Computed values

r2SCAN+U+rVV10 run on Rb2CuMnI6 (Cm) finished: mean atomic volume = 37.7 Å^3/atom
r²SCAN run on TbPd2Ge2 (I4/mmm) finished: mean atomic volume = 18.2 Å^3/atom
r2SCAN+U run on Mn3Co3Sb2O16 (P1, #1) finished: mean atomic volume = 10.5 Å^3/atom
r2SCAN+rVV10 run on rubidium silver tin bromide Rb2AgSnBr5 (Cmc2_1, #36) finished: mean atomic volume = 32.9 Å^3/atom
r2SCAN+rVV10 run on BiNpTe (P4/nmm) finished: mean atomic volume = 30.6 Å^3/atom
r2SCAN+rVV10 run on potassium lead copper bromide K2PbCu2Br6 (C2/m, #12) finished: mean atomic volume = 31.8 Å^3/atom
r²SCAN run on NdPtSn (P-62m) finished: mean atomic volume = 23.0 Å^3/atom
r²SCAN run on intermetallic Mg2CuIn2 (Ibam, #72) finished: mean atomic volume = 21.1 Å^3/atom
r2SCAN+rVV10 run on potassium thallium cadmium bromide KTl2CdBr5 (Cmc2_1, #36) finished: mean atomic volume = 34.0 Å^3/atom
r2SCAN+rVV10 run on Rb3TeS2 (P-62m, #189) finished: mean atomic volume = 38.4 Å^3/atom
r²SCAN run on ScRh3Zn2 (P-3m1) finished: mean atomic volume = 14.2 Å^3/atom
r²SCAN run on tungsten nickel boride W2NiB2 (Immm, #71) finished: mean atomic volume = 10.2 Å^3/atom
r²SCAN run on intermetallic TiV5Cr6 (Immm, #71) finished: mean atomic volume = 13.2 Å^3/atom
r²SCAN run on intermetallic Zn3InGa3 (P6_3/mmc, #194) finished: mean atomic volume = 18.2 Å^3/atom
r²SCAN run on potassium sodium neptunium oxide K3Na2NpO6 (C2/m, #12) finished: mean atomic volume = 15.4 Å^3/atom
r²SCAN run on K4CdF6 (R-3c) finished: mean atomic volume = 17.6 Å^3/atom